First-principles data

At the optB88-vdW//rev-vdW-DF2 level, the reaction Al(CH3)2Cl* → Al(CH3)2* + Cl* on Al/Ni-terminated NiAl(110) precovered with 1.2 iPr-amd per nm² (1.64 nm² cell, iPr-amd: N,N'-diisopropylacetamidinate) (remark: the same calculation in rev-vdW-DF2 missed its lab check on clean surfaces' barriers) shows an activation barrier from the adsorbed reactant of 0.45 eV and an energy of the transition state relative to the gas-phase reactant of -0.50 eV. At the r2SCAN ΔSCF on r2SCAN+rVV10 geometries level, an N atom (in C4H12NSi; bonded to 2 C and Si, and to Ta of the surface) of reacted SiMe3(NMe2) (split into C4H12NSi (on Ta), CH2 (on Ta) and H (on Ta)) on bare θ-TaN(0001), ending in Ta (adsorbed at a surface density of 1.12 × 10¹⁴ per cm²) (remark: its lab check passed, but had no case like this; the surface is metastable, as it has a lower form; other products may be lower) shows a core-level N 1s binding energy (from the Fermi level, calibrated to one measured line) of 399.03 eV, a core-level N 1s binding-energy shift (relative to the substrate's own line) of 1.12 eV, an initial-state part of the N 1s shift (relative to the substrate's own line) of 0.33 eV and a final-state (screening) part of the N 1s shift (relative to the substrate's own line) of 0.79 eV. At the HSE06 + one-dimensional multiphonon theory level, a Cu_Zn-H_i pair in wurtzite ZnO in P63mc, #186 (N↑ − N↓ equivalent to 1 μB at q = +1 and 0 μB at q = 0) (remark: other routes probably dominate; depends on where the coupling is taken; such values missed their lab check badly, and real capture can be far faster) shows a direct multiphonon capture cross-section at 300 K (hole capture at charge 0) of 1e-18 cm², a direct multiphonon capture cross-section at 150 K (hole capture at charge 0) of 3.5e-19 cm², a direct multiphonon capture cross-section at 450 K (hole capture at charge 0) of 2.2e-18 cm², a direct multiphonon capture coefficient at 300 K (hole capture at charge 0) of 9.1e-12 cm³/s and an activation energy of the capture cross-section near 300 K (hole capture at charge 0) of 0.05 eV. According to rev-vdW-DF2//r2SCAN+rVV10, diamond(100)-(2×1), with one H on each dimer atom, after replacing 15.8 H per nm² by Br (lateral cell area of 1.01 nm²) (remark: a rebuilt layer, which a real surface needn't reach; r2SCAN+rVV10 missed its lab check on level shifts) has a shift of the vacuum level from the unmodified surface (against the potential deep in the slab) of 1.96 eV. According to DFT-r2SCAN, diffusion of the interstitial C along the coincidence interface of tetragonal WSi2(110) with Ta-terminated WC-type TaN(0001) (4:9 coincidence cell, rotation angle 0.2°, TaN strained by 3.1% and 2.3%) (remark: this method missed its lab check; an idealized interface) has a segregation energy from the same defect in bulk WSi2 (negative if bound) of -4.47 eV. At the binary-encounter-Bethe (BEB) theory on Hartree-Fock orbitals with an ωB97M-V threshold level, gaseous Sc(allyl)3 (name: tris(allyl)scandium) (remark: not checked against measurements) shows an electron-impact ionization rate coefficient (Maxwellian electrons, kT = 2 eV) of 1.5e-15 m³/s, an electron-impact ionization rate coefficient (Maxwellian electrons, kT = 3 eV) of 8.6e-15 m³/s, an electron-impact ionization rate coefficient (Maxwellian electrons, kT = 5 eV) of 4.4e-14 m³/s and an electron-impact ionization rate coefficient (Maxwellian electrons, kT = 10 eV) of 2e-13 m³/s. According to r2SCAN+rVV10, a single W adatom on two layers of pseudomorphic Ag on Mo(110) (remark: this method missed its lab check on metal adatoms; the adatom is metastable, as it's lower once it enters or rearranges the surface; the added element's arrangement is assumed) has an adsorption energy from the free atom (negative if bound) of -2.663 eV. According to LAK on r2SCAN geometries, SiGe (F-43m) with O replacing 1.56% of the Si atoms (3.7×10²⁰ cm⁻³) (ordered alloy, periodic dopants (q = 0, site sym. 3m), undoped r2SCAN cell, w/o SOC) (remark: not checked against measurements; another form is close in energy, and other methods may prefer it; other states lie between the host-like edges) has a theoretical change in the band gap on doping (between the host-like band edges) of 0.096 eV. At the DD-PBE0 on HSE06 geometries level, a F_O-N_O pair in monoclinic ZrO2 in P21/c, #14 (charge -1, spin 1/2, on the O site with 4 Zr at a mean 2.21 Å and the O site with 3 Zr at a mean 2.09 Å, about C1 symmetry, nucleus: O with 4 Zr at 2.14 to 2.30 Å, 2.14 Å from the atom with the most spin) shows an isotropic ¹⁷O hyperfine coupling a of 0.45 MHz, an axial ¹⁷O hyperfine coupling b (A∥ = a + 2b) of -6.36 MHz, a quadrupole coupling eQVzz/h of ¹⁷O of 0.31 MHz and a net spin on the atom (in its Voronoi cell) of 0.075 electrons. According to PBE0-D3(BJ)/SMD//B3LYP-D4, the reaction of OH⁻ with Si(CF3)(OH)2-OSiH3 in water that breaks the Si-O bond (cluster model of a low-k film or silane monolayer) (3 additional explicit water molecules, 1 M etchant, associative pathway, not the lowest path found) (remark: this method missed its lab check) has a Gibbs energy barrier at 25 °C (largest rise from the reactants or any minimum reached first) of 54.7 kJ/mol. At the DFT-r2SCAN level, an In atom (bonded to 6 O; 3.77 Å from the defect) at an O vacancy (charge 0; the missing O was bonded to 2 Ga and 1 Zn; nearest metals Ga at 1.3 Å, Zn at 1.9 Å, Ga at 2.7 Å, Zn at 2.8 Å and In at 3.4 Å) in amorphous indium gallium zinc oxide with an atomic ratio of In:Ga:Zn = 2:1:2 (remark: such values missed their lab check, which had only other elements; a learned potential made the glass; includes a lasting rearrangement of the glass) shows a quadrupole coupling C_Q of ¹¹⁵In of -94 MHz and a field-gradient asymmetry η of 0.07. According to optB88-vdW//rev-vdW-DF2, Cl loss from adsorbed Al(CH3)2Cl to give Al(CH3)2* and Cl* on the Al/Co termination of CoAl(110) after preadsorption of 3.3 PF3/nm² (simulation cell of 0.91 nm² in the surface plane) (remark: the same calculation in rev-vdW-DF2 missed its lab check on clean surfaces' barriers; the saddle is mainly another motion than the bond's breaking) has an energy of the transition state relative to the gas-phase reactant of -1.19 eV. According to r2SCAN on r2SCAN+rVV10 geometries, intact adsorbed N2O on bare W(110) (coverage 0.88 per nm²) (remark: at best metastable, as a reacted form is lower) has a work function with the adsorbate of 5.19 eV. At the RPBE//rev-vdW-DF2 level, HCHO(ads) → CH2(ads) + O(ads) on Ru(0001) with 1.3 nm⁻² of preadsorbed 2,3-dimethylbutadiene (1.59 nm² cell, dmbd: 2,3-dimethylbutadiene) (remark: not checked against measurements) shows a reaction energy (each species adsorbed separately) of -1.10 eV. At the B3LYP-D4/C-PCM level, the first transition state in the aqueous cleavage of the Si-O bond of Si(CH3)2(OH)-OSiH3 (a cluster model of a low-k organosilicate) by F⁻ with NH4⁺ (3 further explicit waters, etchant at 1 mol/L, its parts already together, associative path; at this point: Si-F forms) shows a Si-O distance (bond to the leaving group) of 1.734 Å, a magnitude of the imaginary frequency of 136 cm-1, a Si-F distance (forming bond) of 2.233 Å and an angle between the forming bond and the bond to the leaving group of 171 degrees. At the HISS level, extra O atom at an interstitial site near the amorphous HfO2/amorphous InGa3Zn2O8 interface (layer: amorphous HfO2, distance from interface 2: 3.4 Å, bonded atoms: 2 Hf + 1 O (charge +2), 3 Hf (charge -2)) (remark: one site in one model; includes a wider rearrangement of the stack; not converged with the cell's size; the same calculation in HSE06 missed its lab check) shows an effective correlation energy U (charge +1) of 1.15 eV. At the PBEsol on HSE06 geometries level, Sb on Ga's site in zinc-blende GaP in F-43m (charge -1, spin 1/2, about C3v symmetry) shows a net spin on all the Ga atoms of 0.26 electrons, a net spin on all the P atoms of 0.48 electrons and a net spin on all the Sb atoms of 0.26 electrons. According to rev-vdW-DF2//r2SCAN+rVV10, the etch step (*O)2SiF2 + HF(g) + NH3(g) → (*O)SiF3 + *OH + NH3(g) (HF breaking the Si-O back bond, with NH3 as the proton's relay) on a-SiO2, surface OH number density = 4.1 per nm² (initial first coordination shell of one Si: F at 1.58, 1.58 Å and O at 1.59, 1.61 Å, in-plane cell area 1.45 nm²) (remark: not checked against measurements; a better way to the gas may need less; one patch of a glass that a learned potential made; one site of one small amorphous model; the product is barely a minimum; the reference surface relaxed to a lower form; the surface is metastable, as it has a lower form) has a desorption energy of the gaseous product of 0.81 eV. According to HSE06 on r2SCAN geometries, an O atom (bonded to 2 Ga and 1 Zn; 3.76 Å from the defect) at interstitial H (charge -1; as a hydroxyl; nearest metals Zn at 2.4 Å, Ga at 2.4 Å, Ga at 2.4 Å, Zn at 2.5 Å and Ga at 2.6 Å) in Ga-Zn-O in the amorphous phase (Ga:Zn at. ratio 2:1) (remark: such values missed their lab check; a learned potential made the glass; metals trap two of the electrons; includes a lasting rearrangement of the glass) has a quadrupole coupling C_Q of ¹⁷O of 5.13 MHz. At the LAK on r2SCAN geometries level, an O atom (bonded to 3 In; 2.77 Å from the defect) at interstitial H (charge -1; as H on metal; nearest metals In at 1.9 Å, In at 2.1 Å, In at 2.9 Å, In at 3.3 Å and In at 3.4 Å) in In2O3 with an amorphous structure (remark: such values missed their lab check; a learned potential made the glass; usually not the lowest form at this charge) shows a quadrupole coupling C_Q of ¹⁷O of 4.49 MHz. According to r2SCAN+rVV10, an unsupported (100) nanosheet comprising 4 cationic layers of orthorhombic Pca21-Hf0.5Zr0.5O2 (in-plane cell relaxed, areas from the as-cut cell, no adsorbates, polar axis along [001], Hf and Zr on alternating planes, faces identified by the as-cut polarization) (remark: not checked against measurements; the film left that phase as it relaxed, and what it became depends on the search; rough) has an energy of a triplet state above the singlet of 5.4 eV. According to r2SCAN+rVV10, the etch step (*N)2(*NH)Hf(NH2) + HF(g) → (*N)2(*NH)HfF + NH3(g) (HF replacing NH2; Hf in place of the reacting Si atom; the site also has a dative bond to *NH) on β-Si3N4(0001) (NH2: 6.0 nm⁻², NH: 6.0 nm⁻²) (periodic slab with a lateral area of 1.50 nm²) (remark: the saddle covers only a later part of the step; the saddle may be that of another motion; so low a frequency is only rough) has a lower bound on the transition state's imaginary frequency of 191 cm-1. At the transition-state theory with Eckart tunneling on ωB97M-V//ωB97X-D3(BJ) level, the gas-phase protolysis MoF6 + CH3CH2OH → Mo(CH3CH2O)F5 + HF (remark: this method missed its lab check on rates) shows a log10 of the reaction probability per collision (100 °C, high-pressure limit) of -11.1, a log10 of the reaction probability per collision (200 °C, high-pressure limit) of -9.9, a log10 of the reaction probability per collision (300 °C, high-pressure limit) of -9.1 and a log10 of the reaction probability per collision (400 °C, high-pressure limit) of -8.6. According to HSE06 on r2SCAN geometries, an O atom (bonded to 4 In at 2.13 to 2.32 Å) (the higher in coupling of 2 such) in In-Ga-O in the amorphous phase (In:Ga at. ratio 2:1) (undefected host, quenched structure no. 3) (remark: such values missed their lab check; a learned potential made the glass) has a quadrupole coupling C_Q of ¹⁷O of 3.27 MHz. According to RPBE-D3//r2SCAN+rVV10, RuCp2 adsorbed on a free monolayer of MoSe2 (coverage 0.66 per nm², intact) (remark: not checked against measurements) has an adsorption energy (negative if bound) of -0.57 eV. At the DFT-PBEsol level, rs-CaO (16-f.u. supercell, 4 Ca replaced with Sr) (one quasi-random cell, stress-free, space group Fmm2, pseudocubic axes a ≤ b ≤ c) (remark: the same calculation in PBEsol on the r2SCAN+rVV10 structure missed its lab check) shows an optical permittivity along a of 3.87, an optical permittivity along b of 3.87 and an optical permittivity along c of 3.87. According to DFT-r2SCAN, a Zn atom (bonded to 3 O; to 4 O without the defect; 1.90 Å from the defect) at an O vacancy with one H 2.2 Å away (charge -1; as H on metal; the missing O was bonded to 4 Zn; the metals nearest to the vacant site are Zn at 1.6 Å, Zn at 1.6 Å, Zn at 1.9 Å, Zn at 2.3 Å and Zn at 3.4 Å) in In-Zn-O in the amorphous phase (In:Zn at. ratio 1:5) (remark: not checked against measurements; a learned potential made the glass; it may ionize in a larger cell; metals trap two of the electrons, and in HSE06 such forms are almost never as stable as charge +1; without the cell's charged background, about 0.2 eV higher per unit of positive charge; with the core hole its sign may differ) has an initial-state Zn 1s binding-energy shift (relative to its element's mean in the defect-free film) of 0.40 eV and an initial-state Zn 1s binding-energy shift (relative to the same atom without the defect) of 0.30 eV. At the optB88-vdW//rev-vdW-DF2 level, SiF3N(CH3)2(ads) → SiF2N(CH3)2(ads) + F(ads) on NiSi(010) (Ni/Si termination, b < a < c) (remark: not checked against measurements) shows a reaction energy (each species adsorbed separately) of -1.09 eV. According to TASK on r2SCAN geometries, Ge-doped BAs (F-43m, 6.25% of B sites substituted, 2.3×10²¹ cm⁻³) (periodically repeated neutral dopants, lattice constants fixed at the undoped r2SCAN values, no SOC) (remark: the same calculation in HSE06 missed its lab check) has a theoretical change in the band gap (undoped host with as many electrons in jellium) of -0.040 eV, an optical effective mass (undoped host with as many electrons in jellium) of 0.386 m_e and a unscreened plasma energy (undoped host with as many electrons in jellium) of 2.85 eV. According to DFT-HSE06, a H_i-O_i pair in monoclinic HfO2 in P21/c, #14 (M_tot = 0 μ_B at q = +1, M_tot = 1 μ_B at q = 0, metastable state at q = 0) (remark: a lower electronic state was found; one charge is never the lowest (negative U); from an extrapolated curve; such barriers missed their lab check, and real ones can be far lower) has a classical capture barrier from the configuration-coordinate curves (electron capture at charge +1) of 0.04 eV and a Marcus capture barrier (electron capture at charge +1) of 0.00 eV. At the DFT-HSE06 level, an O vacancy near the interface of SiO2 on the polar faces of 4H-SiC (5.6 Å into the amorphous SiO2 from interface 2, the C face, (000-1), of 4H-SiC against SiO2, total charge 0, reaction: Si-Si + a free H atom → Si• + H-Si, or a bridge of H) (remark: one path at one site in one model; not checked against measurements) shows an energy of the initial state relative to the neutral site alone and a free H atom of 0.05 eV, an energy of the transition state relative to the neutral site alone and a free H atom of 0.20 eV and an energy of the final state relative to the neutral site alone and a free H atom of -1.01 eV. At the r2SCAN on PBEsol geometries level, amorphous solid Co50Mo50 (melt-and-quench model, FM starting guess for the moments) (remark: this functional tends to overestimate metals' moments; a learned potential made the glass) shows a density of states at the Fermi level of 0.96 states/(eV atom).